a-Ta0.7La0.3O2.2/4H-SiC gate stack | r²SCAN (remark: a learned potential made the glass) | mass density of the insulator 7.26 g/cm3 | gate dielectric optical permittivity ε_opt 4.11
a-Ga0.6Si0.4O1.03N0.44/GaN gate stack | r²SCAN (remark: a learned potential made the glass) | mass density of the insulator 3.77 g/cm3 | gate dielectric optical permittivity ε_opt 3.19
a-Hf0.5Sc0.5O1.27N0.32/4H-SiC gate stack | r²SCAN (remark: a learned potential made the glass) | mass density of the insulator 6.71 g/cm3 | gate dielectric optical permittivity ε_opt 4.62
a-Zr0.6Sc0.4O1.8/4H-SiC gate stack | r²SCAN (remark: a learned potential made the glass) | mass density of the insulator 4.49 g/cm3 | gate dielectric optical permittivity ε_opt 4.21
amorphous Al0.7La0.3O1.5 on GaN | r²SCAN (remark: a learned potential made the glass) | mass density of the insulator 4.08 g/cm3 | gate dielectric optical permittivity ε_opt 3.09
a-Mg0.6Be0.4O/GaN gate stack | r²SCAN (remark: a learned potential made the glass) | mass density of the insulator 2.73 g/cm3 | gate dielectric optical permittivity ε_opt 2.76
amorphous Hf2Pr2O7 on GaN | r²SCAN (remark: a learned potential made the glass) | mass density of the insulator 7.50 g/cm3 | gate dielectric optical permittivity ε_opt 4.02
amorphous Hf0.8Y0.2O1.63N0.18 on GaN | r²SCAN (remark: a learned potential made the glass) | mass density of the insulator 8.35 g/cm3 | gate dielectric optical permittivity ε_opt 4.35
a-P0.7Si0.3O2.35/4H-SiC gate stack | r²SCAN (remark: a learned potential made the glass) | mass density of the insulator 1.94 g/cm3 | gate dielectric optical permittivity ε_opt 1.97
a-Al0.7Sc0.3O1.5/GaN gate stack | r²SCAN (remark: a learned potential made the glass) | mass density of the insulator 3.10 g/cm3 | gate dielectric optical permittivity ε_opt 3.08
amorphous La0.8Si0.2O1.6 on GaN | r²SCAN (remark: a learned potential made the glass) | mass density of the insulator 5.60 g/cm3 | gate dielectric optical permittivity ε_opt 3.79
a-Tm0.7Ta0.3O1.8/GaN gate stack | r²SCAN (remark: a learned potential made the glass) | mass density of the insulator 8.70 g/cm3 | gate dielectric optical permittivity ε_opt 3.88